{"formula": "rhombohedral ordered Cd0.2Zn0.8Te", "sg": "R-3m", "xc": "PET-OMAD-S (machine-learned potential)", "formation energy [eV per atom]": -0.19}